Simulation summary

HSE gives rhombohedral CdB (R-3m, rhombohedral) (keeping the MgB lattice) an electronic DOS in a window of about ±0.2 eV centered on the Fermi energy of 0.171 states/eV per atom and a ⟨v_F⟩ of 11.75 10⁵ m/s.
GGA-PBEsol gives trigonal YSbO2S (P3m1, trigonal) a ΔE_f of -2.06 eV atom⁻¹.
HSE predicts that rhombohedral Ga2Al5As2Sb5 (R3m, rhombohedral) (+1.2% strain applied along the [0001] axis) has a calculated bandgap energy of 0.96 eV.
MACE-MPA-0 (machine-learned potential) predicts that monoclinic BaSrBiSbO6 (Cm, monoclinic) (remark: doubtful: the cell and its end members may not have kept one structure) has a ΔE_mix vs. C2/m Ba2BiSbO6 and C2/m Sr2BiSbO6 of 7.521 meV per atom.
PET-MAD-S 1.6 (machine-learned potential) gives trigonal CsTlZrF6 (P312, trigonal) a ΔE_f of -3.41 eV atom⁻¹.
MACE-MPA-0 (machine-learned potential) gives orthorhombic Mo2RuAl (Immm, orthorhombic) an incompressibility of 266 GPa.
GGA-PBEsol gives tetragonal InTi2Mo (P4/mmm, tetragonal) a ρ_calc of 7.518 g/cm^3, an avg. NN distance r_NN of 2.751 Å, a lattice parameter a of 3.261 Å, a unit-cell parameter c of 6.365 Å and an average distance from the In site to its 14 nearest neighbors of 3.054 Å.
r²SCAN predicts that tetragonal Mg2CdZnTe4 (P-4m2, tetragonal) has a hole effective mass m_h* harmonically averaged over directions of 0.341 mₑ.